We ran r²SCAN+rVV10 on thallium silver cadmium selenide (TlAg5CdSe4) [Cm] (remark: without LO-TO splitting) and found that its highest-frequency Γ mode without LO–TO splitting is 208 cm^-1. We ran HSE06 on K2HgO2 [I4/mmm] (remark: without LO-TO splitting) and found that its highest-frequency Γ mode without LO–TO splitting is 633 cm^-1.